Simulation summary

At the hybrid DFT (HSE06) level, Cd substituting for Al in Ta3Al2C (space group P4132) (1 in 8) (remark: doubtful: it includes the strain energy of another functional's geometry) shows a substitution energy of 1.2 eV.
According to hybrid DFT (HSE06), a Pb atom occupying a Sb lattice site in a sheet of CoSb2O3Br2 (25% Pb) (remark: not the ground state; doubtful) has a calculated widest gap near the Fermi level of 1.858 eV.